DFT results

We ran DFT (r2SCAN) on an extra Ge atom in amorphous Ru50Ti50 (relaxed from the largest voids, mean over sites) (remark: a learned potential made the glass) and found that its Ge Bader charge in the transition state for the lowest-barrier migration hop is -0.81 e, its Bader volume of Ge at the transition state of the easiest hop is 17.6 Å^3, its magnetic moment of Ge at the saddle point of the lowest-barrier hop is 0 μB and its shortest interatomic distance to Ge at the saddle point of the minimum-barrier jump is 2.37 Å.

We ran DFT (r2SCAN) on Ge on Ti's site in amorphous TiB2 (mean over sites) (remark: a learned potential made the glass) and found that its Bader charge of Ge is 0.19 e, its Bader volume of Ge is 14.4 Å^3, its local magnetic moment of Ge is 0 μB and its shortest Ge–X distance (X = any atom) is 2.22 Å.

We ran DFT (r2SCAN) on F on C's site next to Ge on Si's site in 4H-SiC (P63mc) (4H polytype, charge +3, on the C site with 4 Si at 1.88 to 1.90 Å and the Si site with 4 C at 1.89 to 1.90 Å, atom: Ge with 3 C at 1.89 Å and 1 F at 2.36 Å, part of the defect) and found that its net Bader charge on Ge in the ground state is 1.50 e.

When a surface Ge atom (bonded to 3 Ge, and to In of the adsorbate; 0.2 Å below the adsorbate-free surface's top heavy atom; one of 2 alike) beside the adsorbed product of the step InMe3 → InMe2* + Me* on bare Ge(100), with buckled dimers (p(2×2)) (coverage 0.78 per nm²) is calculated with r2SCAN on r2SCAN+rVV10 geometries (remark: the product may have lower forms), the Ge Bader charge (ground state) is -0.17 e, the Bader charge of Ge with the core hole (hole charge included) is -0.45 e and the range of initial-state Ge 3d5/2 core-level shifts among like atoms (max − min) is 0.11 eV.